DFT results

Crystal; Case; Theory; Remark; Result
amorphous In-Ga-Zn oxide (In:Ga:Zn = 2:1:2); "O atom (bonded to 1 In, 2 Ga and 1 Zn; 3.33 Å from the defect) at an O vacancy holding one H (charge -1; as H on metal; the missing O was bonded to 2 In, 1 Ga and 1 Zn; nearest metals Zn at 1.9 Å, In at 2.0 Å, In at 2.5 Å, Ga at 2.6 Å and Zn at 3.2 Å)"; HSE06 on r²SCAN geometries; "such values missed their lab check; a learned potential made the glass; metals trap two of the electrons, and in HSE06 such forms are almost never as stable as charge +1"; NQCC C_Q for ¹⁷O -3.72 MHz
amorphous ternary oxide containing indium and gallium in a mole ratio of 1 to 1; "O atom (bonded to 3 In and 1 Ga; 3.89 Å from the defect) at interstitial H (charge +1; as a hydroxyl; nearest metals In at 2.6 Å, In at 2.7 Å, In at 2.7 Å, In at 3.0 Å and Ga at 3.0 Å)"; HSE06 on r²SCAN geometries; "such values missed their lab check; a learned potential made the glass; includes a lasting rearrangement of the glass"; NQCC C_Q for ¹⁷O 2.50 MHz
amorphous oxide with a metal composition of In:Ga:Zn = 2:1:1; "O atom (bonded to 2 In, 1 Ga and 1 Zn; 2.49 Å from the defect) at interstitial H (charge -1; as a hydroxyl; nearest metals Ga at 2.4 Å, Zn at 2.6 Å, Ga at 2.6 Å, Ga at 2.6 Å and In at 2.9 Å)"; LAK on r²SCAN geometries; "such values missed their lab check; a learned potential made the glass; the structure isn't a minimum in HSE06; metals trap two of the electrons, and in HSE06 such forms are almost never as stable as charge +1; includes a lasting rearrangement of the glass"; NQCC C_Q for ¹⁷O -2.78 MHz
amorphous oxide with a metal composition of In:Ga:Zn = 4:1:1; "O atom (bonded to 4 In; 3.36 Å from the defect) at an O vacancy holding one H (charge -1; as H on metal; the missing O was bonded to 3 In and 1 Zn; nearest metals Ga at 1.7 Å, In at 1.7 Å, In at 2.5 Å, In at 2.9 Å and Zn at 3.2 Å)"; LAK on r²SCAN geometries; "such values missed their lab check; a learned potential made the glass; metals trap two of the electrons, and in HSE06 such forms are almost never as stable as charge +1"; NQCC C_Q for ¹⁷O -1.98 MHz
amorphous InGaZnO4 (cooled at 270 K/ps); "O atom (bonded to 2 Ga and 1 Zn; 3.36 Å from the defect) at an O vacancy holding two H (charge +2; as one H on metal and a hydroxyl; the missing O was bonded to 3 Zn; nearest metals Zn at 1.8 Å, Zn at 2.2 Å, Zn at 2.5 Å, Zn at 3.2 Å and In at 3.7 Å)"; LAK on r²SCAN geometries; "such values missed their lab check; a learned potential made the glass"; NQCC C_Q for ¹⁷O 3.97 MHz
In₂O₃ in the amorphous state; "O atom (bonded to 3 In; 3.63 Å from the defect) at interstitial H (charge +1; as a hydroxyl; nearest metals In at 2.6 Å, In at 2.6 Å, In at 2.6 Å, In at 3.1 Å and In at 3.5 Å)"; LAK on r²SCAN geometries; "such values missed their lab check; a learned potential made the glass"; NQCC C_Q for ¹⁷O 5.11 MHz
amorphous oxide with a metal composition of In:Ga:Zn = 1:1:2; "O atom (of a hydroxyl; neighbours Ga at 1.85 Å (which has 4 O), In at 2.36 Å (4 O), In at 2.44 Å (5 O); H at 0.984 Å; 0.98 Å from the defect) at interstitial H (charge -1; as a hydroxyl; nearest metals Ga at 2.4 Å, In at 2.7 Å, In at 2.8 Å, Zn at 3.0 Å and In at 3.0 Å)"; LAK on r²SCAN geometries; "such values missed their lab check; a learned potential made the glass; it may ionize in a larger cell; metals trap two of the electrons, and in HSE06 such forms are almost never as stable as charge +1; includes a lasting rearrangement of the glass"; "NQCC C_Q for ¹⁷O -5.78 MHz; quadrupole asymmetry parameter η 0.46"
amorphous oxide with a metal composition of In:Ga:Zn = 1:3:2; "O atom (bonded to 3 Ga and 1 Zn; 3.21 Å from the defect) at interstitial H (charge +1; as a hydroxyl; nearest metals Zn at 2.4 Å, Zn at 2.5 Å, In at 2.6 Å, Ga at 2.6 Å and In at 2.7 Å)"; r2SCAN meta-GGA; "such values missed their lab check; a learned potential made the glass"; "NQCC C_Q for ¹⁷O 2.02 MHz; quadrupole asymmetry parameter η 0.89"
amorphous ternary oxide containing gallium and zinc in a mole ratio of 1 to 5; O atom (bonded to 1 Ga and 2 Zn at 1.78 to 1.91 Å), defect-free, quenched sample 1; LAK on r²SCAN geometries; "such values missed their lab check; a learned potential made the glass"; NQCC C_Q for ¹⁷O 4.05 MHz
amorphous oxide with a metal composition of In:Ga:Zn = 1:4:1; "O atom (bonded to 1 In, 2 Ga and 1 Zn; 2.69 Å from the defect) at interstitial H (charge -1; as H on metal; nearest metals Ga at 1.6 Å, Ga at 2.5 Å, In at 2.7 Å, Ga at 2.9 Å and Ga at 3.4 Å)"; HSE06 on r²SCAN geometries; "such values missed their lab check; a learned potential made the glass; usually not the lowest form at this charge"; NQCC C_Q for ¹⁷O 5.24 MHz
amorphous In-Ga-Zn oxide (In:Ga:Zn = 5:1:6); "O atom (bonded to 2 In and 2 Zn; 3.47 Å from the defect) at interstitial H (charge -1; as H on metal; nearest metals Zn at 1.7 Å, Zn at 1.8 Å, In at 2.6 Å, In at 2.9 Å and Ga at 3.0 Å)"; LAK on r²SCAN geometries; "such values missed their lab check; a learned potential made the glass; usually not the lowest form at this charge"; NQCC C_Q for ¹⁷O -1.35 MHz
Ga₂O₃ in the amorphous state; "O atom (bonded to 3 Ga; 3.88 Å from the defect) at an O vacancy holding two H (charge +2; as one H on metal and a hydroxyl; the missing O was bonded to 3 Ga; nearest metals Ga at 1.8 Å, Ga at 1.9 Å, Ga at 2.4 Å, Ga at 3.1 Å and Ga at 3.5 Å)"; HSE06 on r²SCAN geometries; "such values missed their lab check; a learned potential made the glass"; NQCC C_Q for ¹⁷O 6.48 MHz
amorphous In-Ga-Zn oxide (In:Ga:Zn = 3:2:1); O atom (bonded to 3 In and 1 Zn at 2.02 to 2.34 Å), defect-free, quenched sample 1; LAK on r²SCAN geometries; "such values missed their lab check; a learned potential made the glass"; NQCC C_Q for ¹⁷O 3.17 MHz
amorphous oxide with a metal composition of In:Ga:Zn = 10:1:1; "O atom (bonded to 3 In and 1 Ga; 3.76 Å from the defect) at an O vacancy holding two H (charge 0; as two H on metals; the missing O was bonded to 3 In and 1 Zn; nearest metals In at 2.1 Å, In at 2.2 Å, Zn at 2.3 Å, In at 3.1 Å and In at 3.2 Å)"; LAK on r²SCAN geometries; "such values missed their lab check; a learned potential made the glass"; NQCC C_Q for ¹⁷O -3.04 MHz
amorphous oxide with a metal composition of In:Ga:Zn = 4:2:3; "O atom (bonded to 2 Ga and 1 Zn; 3.23 Å from the defect) at an O vacancy holding one H (charge +1; as H on metal; the missing O was bonded to 1 In, 1 Ga and 1 Zn; nearest metals Ga at 1.9 Å, Zn at 2.3 Å, In at 2.6 Å, Zn at 3.0 Å and In at 3.5 Å)"; HSE06 on r²SCAN geometries; "such values missed their lab check; a learned potential made the glass"; NQCC C_Q for ¹⁷O 4.71 MHz
amorphous In-Ga-Zn oxide (In:Ga:Zn = 3:1:2); "O atom (bonded to 1 Ga and 3 Zn; 2.96 Å from the defect) at interstitial H (charge -1; as H on metal; nearest metals Ga at 1.6 Å, In at 2.2 Å, Zn at 3.2 Å, Zn at 3.3 Å and Zn at 3.3 Å)"; r2SCAN meta-GGA; "such values missed their lab check; a learned potential made the glass; usually not the lowest form at this charge; the sign means little, as η is near 1"; "NQCC C_Q for ¹⁷O -3.76 MHz; quadrupole asymmetry parameter η 0.94"
amorphous oxide with a metal composition of In:Ga:Zn = 1:2:1; "O atom (bonded to 2 In and 2 Ga; 2.73 Å from the defect) at an O vacancy holding two H (charge +2; as one H on metal and a hydroxyl; the missing O was bonded to 2 In, 1 Ga and 1 Zn; nearest metals Zn at 2.0 Å, Ga at 2.1 Å, In at 2.5 Å, In at 2.9 Å and Ga at 3.2 Å)"; r2SCAN meta-GGA; "such values missed their lab check; a learned potential made the glass"; "NQCC C_Q for ¹⁷O -2.51 MHz; quadrupole asymmetry parameter η 0.81"
amorphous ternary oxide containing indium and zinc in a mole ratio of 1 to 1; "O atom (bonded to 3 In; to 2 In and 1 Zn without the defect; 1.68 Å from the defect) at an O vacancy (charge +2; the missing O was bonded to 4 In; nearest metals In at 2.1 Å, In at 2.3 Å, In at 2.3 Å, In at 2.6 Å and Zn at 3.0 Å)"; r2SCAN meta-GGA; "such values missed their lab check; a learned potential made the glass"; "NQCC C_Q for ¹⁷O -4.21 MHz; quadrupole asymmetry parameter η 0.61"
amorphous oxide with a metal composition of In:Ga:Zn = 2:1:3; "O atom (bonded to 1 In, 1 Ga and 1 Zn; 3.70 Å from the defect) at interstitial H (charge +1; as a hydroxyl; nearest metals Ga at 2.4 Å, In at 2.6 Å, In at 2.7 Å, In at 2.8 Å and In at 3.1 Å)"; HSE06 on r²SCAN geometries; "such values missed their lab check; a learned potential made the glass"; NQCC C_Q for ¹⁷O 5.12 MHz
amorphous oxide with a metal composition of In:Ga:Zn = 1:1:4; "O atom (bonded to 1 Ga and 2 Zn; 3.34 Å from the defect) at interstitial H (charge -1; as a hydroxyl; nearest metals Zn at 2.4 Å, Zn at 2.4 Å, Ga at 3.1 Å, In at 3.4 Å and Ga at 3.4 Å)"; r2SCAN meta-GGA; "such values missed their lab check; a learned potential made the glass; metals trap two of the electrons, and in HSE06 such forms are almost never as stable as charge +1"; "NQCC C_Q for ¹⁷O 5.09 MHz; quadrupole asymmetry parameter η 0.44"
amorphous ternary oxide containing gallium and zinc in a mole ratio of 1 to 1; "O atom (bonded to 1 Ga and 2 Zn; 3.42 Å from the defect) at an O vacancy (charge 0; the missing O was bonded to 1 Ga and 3 Zn; nearest metals Ga at 1.6 Å, Zn at 1.8 Å, Zn at 2.5 Å, Zn at 2.7 Å and Ga at 3.6 Å)"; r2SCAN meta-GGA; "such values missed their lab check; a learned potential made the glass; the sign means little, as η is near 1"; "NQCC C_Q for ¹⁷O -3.50 MHz; quadrupole asymmetry parameter η 0.94"
amorphous In-Ga-Zn oxide (In:Ga:Zn = 5:1:3); O atom (bonded to 2 In and 2 Zn at 1.95 to 2.40 Å), defect-free, quenched sample 4; HSE06 on r²SCAN geometries; "such values missed their lab check; a learned potential made the glass"; NQCC C_Q for ¹⁷O 2.63 MHz
amorphous ternary oxide containing indium and gallium in a mole ratio of 1 to 2; O atom (bonded to 3 Ga at 1.83 to 2.02 Å), defect-free, quenched sample 2; r2SCAN meta-GGA; "such values missed their lab check; a learned potential made the glass"; "NQCC C_Q for ¹⁷O -6.00 MHz; quadrupole asymmetry parameter η 0.80"
amorphous ternary oxide containing gallium and zinc in a mole ratio of 2 to 1; O atom (bonded to 2 Ga and 1 Zn at 1.81 to 1.93 Å), defect-free, quenched sample 1; HSE06 on r²SCAN geometries; "such values missed their lab check; a learned potential made the glass"; NQCC C_Q for ¹⁷O 5.44 MHz